O vacancy with added 2 H near the interface of SiO2 on the polar faces of 4H-SiC, 2.6 Å into the amorphous SiO2 from interface 1, the Si face (0001) of 4H-SiC against SiO2; r2SCAN (remark: one site in one model; includes a wider rearrangement of the stack; its rebonding leaves an atom further out short of a bond; not checked against measurements); binding energy (positive if bound) relative to 2 separate atoms of interstitial H 4.1 Å into the amorphous SiO2 (Fermi level at the VBM of 4H-SiC): 1.27 eV